Calculated properties

With MACE-MPA-0+D3(BJ) (machine-learned potential), we obtain for a neutral N vacancy (next to 4 In and 2 Sc) in Sc2In3GaN6 [C2/m] (36-atom cell, from the pure elements) an E_form of 1.57 eV. Calculations on a neutral P self-interstitial in In4Ga3P2As5 [R3m] (vs. pure elements, 42 atoms/cell) with r²SCAN yield an E_form of 2.06 eV. With r2SCAN+D3(BJ), we obtain for a neutral Se interstitial in Hf3Sn2Se5Te5 [P1] (30-atom cell, from the pure elements) an E_form of 0.60 eV. Calculations on a neutral Te vacancy (site 3 of 4) in AuSn3Te4 [R3m] (32-atom cell, from the pure elements) with PBEsol yield an E_form of 1.25 eV. Calculations on a neutral Zn vacancy (site 2 of 2) in Cd2ZnS3 [Cm] (36-atom cell, from the pure elements) with PET-OMat-S+D3(BJ) (machine-learned potential) yield an E_form of 3.93 eV. Calculations on a neutral Pt vacancy (site 1 of 5) in ScPt12Sn3 [P4/mmm] (32-atom cell, from the pure elements) with PET-MAD-S 1.6 (machine-learned potential) yield an E_form of 2.07 eV. Calculations on a neutral vacant Ta site in TaW5Mo2 [I4/mmm] (vs. pure elements, 32 atoms/cell) with PBEsol yield an E_form of 4.42 eV. Calculations on a neutral vacant Ni site (site 2 of 3) in CoNi7 [P-6m2] (Ni-rich limit, 24-atom supercell) with HSE06 (remark: doubtful: it includes the strain energy of another functional's geometry) yield an E_form of -0.87 eV. With PBEsol, we obtain for a neutral vacant Si site in PdAl4Si [I41/amd] (vs. pure elements, 48 atoms/cell) an E_form of 1.02 eV. Calculations on a neutral vacant Au site (3-fold site) in Sr2Au6Ge3 [P31m] (vs. pure elements, 33 atoms/cell) with PBEsol (remark: doubtful: a label or description may not fit the structure that was computed) yield an E_form of 1.22 eV. Calculations on a neutral vacant Ni site (site 1 of 3) in IrCo2Ni3Si6 [Pmm2] (vs. pure elements, 48 atoms/cell) with r2SCAN+rVV10 (remark: doubtful: it includes the strain energy of another functional's geometry) yield an E_form of 1.45 eV. With r2SCAN-L, we obtain for a neutral Ta self-interstitial in TiHfTaSe6 [P3m1] (vs. pure elements, 36 atoms/cell) (remark: doubtful: it includes the strain energy of another functional's geometry) an E_form of -0.37 eV.